At the r2SCAN level, B_i migration in ZnO (path: the lowest for long-range travel within one plane, charge +3) (remark: not checked against measurements) shows a lowest principal value of the migration dipole tensor, P_saddle − ⟨P_ground⟩ with the ground state averaged over its orientations (positive when it dilates the lattice) of -6.2 eV, an intermediate principal value of the saddle-point elastic dipole tensor relative to the orientation-averaged ground state (positive = expansive) of -4.5 eV and a ΔP_max, largest principal elastic dipole of the transition state after subtracting the orientation-averaged ground-state dipole (positive for dilatation of the crystal) of 0.6 eV. At the r2SCAN level, In migration by the interstitial mechanism in HfO2 (Pca21) (path: the lowest for long-range travel along one line, charge +3) (remark: depends on the cell's size; not checked against measurements) shows a lowest principal value of the migration dipole tensor, P_saddle − ⟨P_ground⟩ with the ground state averaged over its orientations (positive when it dilates the lattice) of -16.1 eV, an intermediate principal value of the saddle-point elastic dipole tensor relative to the orientation-averaged ground state (positive = expansive) of -0.6 eV and a ΔP_max, largest principal elastic dipole of the transition state after subtracting the orientation-averaged ground-state dipole (positive for dilatation of the crystal) of 20.7 eV.